formula  space group  case  functional  remark  result
LaPtAl  Pnma, No. 62  (001) slab, Al termination above Pt  r²SCAN  -  scalar surface stress ½ Tr f (positive if tensile) 1.8 N/m
Al2CS  I-42d  (110) surface, ending in Al over CS  r²SCAN  -  computed E_g,surf 1.42 eV
scandium sesquitelluride (Sc2Te3)  R-3m, No. 166  -  HSE  -  computed bandgap in the monolayer limit 1.25 eV
WMoSe4  Cmm2  Re on W's site  r²SCAN+rVV10 with HSE06 band edges  -  photoluminescence linewidth at room temperature for recombination of a valence-band hole with the defect in charge state 0 0.25 eV
olivine-type CaYGaO4  -  (010) slab, a half layer of Ca termination above O, from the bulk band edges  HSE  -  electron affinity 1.19 eV
Mg2Ni3Si  R-3m, No. 166  (01-12) slab, a half layer of NiSi termination above Mg  r²SCAN  -  electron work function 4.20 eV
h-boron nitride  -  Zn interstitial defect (Zn_i)  HSE  -  0–0 transition energy for hole capture starting from charge state 0 2.93 eV; relaxation energy E_rel (hole capture, initial charge 0) 0.65 eV; average phonon energy ⟨ħω⟩ for hole trapping at a defect of charge 0 79 meV; Huang–Rhys factor (lower bound) for hole capture in the 0 charge state 8.2; classical barrier height E_b for nonradiative h⁺ capture at q = 0 2.01 eV; E_em (radiative h⁺ capture, initial charge 0) 2.28 eV
Zn3BeTe4  I-42m, No. 121  missing Zn atom (v_Zn), at (0, 0, 0), Wyckoff 2a  r²SCAN+rVV10 with HSE06 band edges  -  unpaired electron count at charge -1 1; unpaired electron count at charge -2 0.00
L21 Ni2ZrIn  -  (110) slab, Ni2ZrIn termination above Ni2ZrIn  r²SCAN  -  scalar surface stress ½ Tr f (positive if tensile) 2.6 N/m
Ba2SiTe2Se2  P21/m  (011) surface, ending in BaTe over Se, from the bulk band edges  r²SCAN+rVV10  -  VBM depth below vacuum 4.51 eV
Zn3BeSe4  P-43m  Li on Zn's site  HSE  further charges may be stable  charge-state transition level (0/−) referenced to the VBM 0.15 eV; charge-state transition level (0/−) under the CBM 2.84 eV
Ba(PF6)F  P-1  (010) surface, ending in F over F and Ba, from the bulk band edges  r²SCAN  -  VBM depth below vacuum 8.24 eV
diamond-cubic carbon  -  vacancy-assisted diffusion of substitutional As on C sites, singly negative  r²SCAN  r2SCAN's barrier changed by -0.77 eV from the smaller supercell to the larger, so it may not be converged in the cell's size  3D migration energy barrier E_m 8.46 eV; highest TS energy among impurity hops 8.46 eV
AgCuS  Pnma  F on S's site  HSE  -  charge-state transition level (+/−) referenced to the VBM 0.62 eV; charge-state transition level (+/−) under the CBM 0.60 eV
spinel magnesium thioindate  -  In self-interstitial (In_i), under the most favorable growth conditions for the defect  r²SCAN with HSE06 band edges  further charges may be stable  formation energy E_f of the defect with charge +3 for a Fermi level at the top of the valence band -2.98 eV; formation energy E_f of the defect with charge +2 for a Fermi level at the top of the valence band -1.56 eV; formation energy E_f of the defect with charge +1 for a Fermi level at the top of the valence band 0.01 eV; formation energy E_f of the defect with charge 0 for a Fermi level at the top of the valence band 2.72 eV
Ni0.875Ge0.125O  Fm-3m, No. 225  random-alloy phase  r²SCAN+U  -  formation energy from the elements -1.12 eV per atom